Simulation summary

compound; space group; theory; remark; total-energy difference E − E_Cmc21 [meV atom⁻¹]
SiSe; Fm-3m; HSE06; doubtful: it includes the strain energy of another functional's geometry; 493.4
MoP2; C2/m; optB86b-vdW; doubtful: it includes the strain energy of another functional's geometry; 28.41